DFT results

Compound & Space group & Case & Theory & Remark & Result \\
\hline
Lu-Cu-Sn compound LuCuSn & P6$_3$/mmc & r2SCAN structure & DFT-r2SCAN & - & product ρλ of resistivity and mean free path (constant mean free path, along a) 20.0 ×10⁻¹⁶ Ω m²; product ρλ of resistivity and mean free path (constant mean free path, along c) 34.4 ×10⁻¹⁶ Ω m²; product ρλ of resistivity and mean free path (constant mean free path, from the conductivity's mean over directions) 23.3 ×10⁻¹⁶ Ω m² \\
the gas-phase dissociative electron attachment e⁻ + WOF4(OMe2) → WOF3(OMe2) + F⁻ & - & - & B2GP-PLYP-D3(BJ)//ωB97X-D3(BJ) & not checked against measurements & thermochemical threshold energy at 0 K 1.84 eV \\
clean Ru(0001) compared with amorphous HfO$_2$ with an OH density of 6.7 nm⁻² & - & initial uptake of (cyclopentadienyl)tris(dimethylamido)hafnium after the inhibitor 2,2,6,6-tetramethyl-3,5-heptanedione (enol) (100 Pa; a full layer wherever it stays), precursor at 10 Pa & transition-state theory on r2SCAN+rVV10 (no better than guessing on published processes) & this method missed its lab check on sticking probabilities; first steps on ideal surfaces, not a film's selectivity; one patch of a glass that a learned potential made; this approach missed its lab check on selectivity; uptake on Ru(0001) is rough & log10 of the uptake rate on Ru(0001) over that on HfO2 (150 °C) 28.5 \\
AlHMe2 adsorbed on bare Si(100), with buckled dimers (p(2×2)) & - & coverage 0.85 per nm², intact & r2SCAN+rVV10 & at best metastable, as a reacted form is lower in r2SCAN+rVV10 & deformation energy of the surface 0.87 eV; deformation energy of the adsorbate 2.16 eV; interaction energy of the deformed adsorbate and surface -4.55 eV; nonlocal dispersion term of the adsorption energy -0.34 eV \\
amorphous SiO$_2$ surface carrying 4.1 × 10¹⁴ OH/cm² & - & band of the scissor of CH2 bonded to C and Si (one mode per cell) at the reacting site after the step O-H* + Si(nPr)Cl3 → O-Si(nPr)Cl2* + HCl, 1.5 nm² cell & rev-vdW-DF2 & such values missed their lab check in r2SCAN+rVV10; one small patch, and a learned potential made the glass; the product may have lower forms & harmonic wavenumber 1382 cm-1 \\
P42/nmc Hf$_{0.5}$Zr$_{0.5}$O$_2$ containing 6.25 cation% Al, 3.12 cation% Si and compensating vacancies on 1.56% of O sites & - & stress-free, one quasi-random Zr15Hf14Al2SiO63 cell & HSE06 on r2SCAN+rVV10 geometries & not checked against measurements; the tetragonal cell is distorted, and is tetragonal only on average & calculated band gap (counting any defect levels) 5.61 eV \\
Ga-substituted wurtzite Al$_{0.67}$Sc$_{0.33}$N (16.7% cation-site substitution) & - & (0001) film at +2% biaxial strain, one quasi-random Al24Sc16Ga8N48 cell, uniform polarization reversal through the layered hexagonal structure & HSE06 on r2SCAN+rVV10 geometries & not checked against measurements & switching barrier 155.4 meV per formula unit \\
amorphous InGaZnO$_4$ quenched at 270 K/ps & - & O atom (bonded to 1 In, 1 Ga and 2 Zn at 1.86 to 2.26 Å), defect-free, quenched sample 8 & HSE06 on r2SCAN geometries & such values missed their lab check; a learned potential made the glass & quadrupole coupling C_Q of ¹⁷O 1.98 MHz \\